First-principles data

We ran r2SCAN with HSE06 band edges on the point defect F_{S} in TlAlGeS3 [P21/m] (site 2e at 0.59 0.25 0.91) and found that its donor level (1+/0) above Ev is 0.97 eV and its donor level (1+/0) below Ec is 0.14 eV.

Measurements on Cr2N (P-31m) find a work function of 3.45 eV (film, 298 K, ion-plasma coating on steel, glow-discharge cleaned, contact potential difference). When the Cr2N (11-21) surface [P-31m] (N termination above 3 Cr) is calculated with r²SCAN, the work function φ is 4.57 eV.

We ran HSE on the monoclinic GeP (20-1) surface (P termination above 2 P, from the bulk band edges) and found that its ionization energy is 5.11 eV.

We ran HSE on the S_{O}–Ta_{Hf} complex in monoclinic HfO2 (remark: the host may rearrange around S_O–Ta_Hf(+7); S_O–Ta_Hf(+7) may not be converged; S_O–Ta_Hf(+5) may not be converged; the host may rearrange around S_O–Ta_Hf(+5); a level of S_O–Ta_Hf may be missing) and found that its transition level (7+/5+) above Ev is 0.81 eV and its transition level (7+/5+) below Ec is 4.88 eV.

When the point defect V_{Be} in Ag2BeSiSe4 [I-4] (in the growth that favours it most) is calculated with r2SCAN with HSE06 band edges (remark: further charges may be stable), the defect formation enthalpy with the Fermi energy at midgap is 0.02 eV.

When GeSe2 [P21/c] is calculated with r2SCAN+rVV10, the interlayer distance in the bulk crystal is 5.92 Å and the nearest atom-pair distance across the interlayer gap is 3.55 Å.

When the point defect Te_{i} in ZnTe is calculated with r2SCAN+rVV10 with HSE06 band edges, the donor level (1+/0) above Ev is 0.35 eV and the donor level (1+/0) below Ec is 1.97 eV.

We ran r²SCAN on the (010) surface of SrSiO3 [P212121] (ending in O over O) and found that its surface energy γ is 1.26 J m-2.

When the point defect O_{F} in YAlF6 [Fm-3m] is calculated with r2SCAN with HSE06 band edges, the donor level (1+/0) above Ev is 1.86 eV, the donor level (1+/0) below Ec is 7.70 eV, the acceptor level (0/1-) above Ev is 4.77 eV and the acceptor level (0/1-) below Ec is 4.79 eV.

We ran r2SCAN with HSE06 band edges on CaFe2O4-type BaLa2O4 and found that its p-type pinning energy E_pin(p) − E_VBM is 0.91 eV.

When the (01-12) surface of CaCo(CO3)2 [R-3] (ending in half a plane of O over C, O, half a plane of O and CaCo) is calculated with r2SCAN+U, the perpendicular relaxation of the outermost oxygen atoms away from the slab's central plane is -1.69 Å.

We ran r²SCAN on the Ta6MoPt (114) surface [I4/mmm] (Ta6MoPt termination above Ta6MoPt) and found that its average surface stress (fxx + fyy)/2 (positive in tension) is 3.3 N/m.